compound & space group & method & remark & result \\
\hline
orthorhombic Zn$_4$Ca$_3$Sr$_3$ & Amm2 & r²SCAN & - & unscreened Drude plasma energy 3.23 eV; lowest of the three principal unscreened plasma energies 3.06 eV; energy of the lowest-lying plasmon 3.25 eV; extent of the optically clear region above the plasmon energy 0.00 eV; localized surface plasmon resonance quality factor −ε$_1$/ε$_2$ at 633 nm 1.6; solar absorptance of an opaque sample 26 % \\
tetragonal C$_8$H$_{16}$HgMnN$_{12}$S$_8$ & I$\bar{4}$ & r²SCAN+rVV10 shifted to the HSE06 gap & - & E$_{onset}$ (direct absorption, α = 1/μm) 4.32 eV; calculated E$_{onset}$ − E$_g$ 0.44 eV; E$_{onset}$ (direct absorption, α = 10/μm) 4.61 eV; direct absorption coefficient at 589 nm 0.00 per μm; limiting efficiency of a 0.5-micrometre-thick solar cell based on the direct absorption spectrum 0.0 % \\
tetragonal Zn$_4$Au$_5$Mn & P4/mmm & r²SCAN & - & closest Au–Zn contact distance 2.72 Å; closest Mn–Au contact distance 2.78 Å \\
tetragonal CuIrLa$_2$C & P4/mmm & r²SCAN & metallic, and in good metals electrons carry most of the heat & ratio of bulk to shear moduli (K/G) 2.34; longitudinal elastic wave velocity (v$_l$) 4.40 km/s; v$_t$ 2.29 km/s; v$_m$ 2.57 km/s; Debye temperature θ$_D$ 273 K; minimum lattice thermal conductivity 0.64 W/m·K \\
Rb$_5$LiO$_2$Se & P4/mmm & r²SCAN+rVV10 & - & electron density-of-states effective mass 0.43 m₀; electron effective density of states (Nc) at 300 K 7.1e+18 per cm³; gap to the next-higher conduction band 2.04 eV; hole effective mass m$_p$* 2.8 m₀; DOS effective mass m*$_{DOS}$ (holes) 8.4 m₀; effective density of states at the valence band edge at 300 K 6.1e+20 per cm³ \\
tetragonal RhRb$_4$O$_5$ & I4 & r²SCAN & - & separation of the two highest valence bands in the VBM spin channel 0.07 eV \\
orthorhombic VAlMgS$_4$ & Imma & HSE06 & - & calculated bandgap energy 1.7 eV \\
tetragonal RuCs$_2$Cl$_5$F & I4mm & r²SCAN+rVV10 shifted to the HSE06 gap & - & calculated E$_{onset}$ − E$_g$ 1.24 eV; E$_{onset}$ (direct absorption, α = 10/μm) 3.35 eV; direct absorption coefficient at 589 nm 0.030 per μm; limiting efficiency of a 0.5-micrometre-thick solar cell based on the direct absorption spectrum 2.4 % \\
cubic Ni$_6$Mg$_2$C & Fm$\bar{3}$m & r²SCAN & - & V$_{zz}$ at the Mg nucleus 0.00 ×10²¹ V/m²; V$_{zz}$ at the Ni nucleus 1.78 ×10²¹ V/m²; Ni-site field-gradient asymmetry parameter 0.00; absolute value of eQV_zz/h at the nickel nucleus 6.99 MHz; highest ν$_{NQR}$(Ni) 3.50 MHz; V$_{zz}$ at the C nucleus 0.00 ×10²¹ V/m² \\
Zr2Ti3Nb2 & C2/m & r²SCAN & - & local magnetic moment on Zr -0.11 μB; local magnetic moment on Nb -0.25 μB \\
monoclinic Ga$_2$Zn$_7$Ag$_2$ & C2/m & r²SCAN & - & calculated bandgap energy 0.0 eV \\
monoclinic HfCrKS$_4$ & P2/m & r²SCAN & - & occupied S 3p band center relative to the valence band maximum -2.52 eV \\